First-principles data

Formula & Case & Theory & Remark & Energetically favoured charge state with the Fermi level at the valence-band maximum of single-layer WSe2 [e] & net charge of the most stable defect state when the Fermi level is aligned with the CBM of the WSe2 monolayer [e] \\
\hline
nitrogen vacancy (V_N) close to the interface of single-layer WSe2 with h-BN & 5.1 Å into the h-BN from interface 1, at a site bonded to 3 B & HSE06+D3(BJ) & one site in one model; shallow levels aren't counted; includes a wider rearrangement of the stack & 1 & 0.00 \\
O vacancy near the interface of amorphous Al2O3 on single-layer WSe2 & 1.7 Å from interface 1 on the amorphous Al2O3 side & HISS & one site in one model; shallow levels aren't counted; a lower structure may be missing & 2 & 0.00 \\